Simulation summary

1. bismuth indium fluoride (BiInF6) (R-3, #148), (11-20) slab, slab thickness = 11.7 Å: BEEF-vdW calculated band gap 4.31 eV
2. CdInSbSe (R3m), (11-20) surface, 6.7 Å film: HSE06 calculated band gap 1.61 eV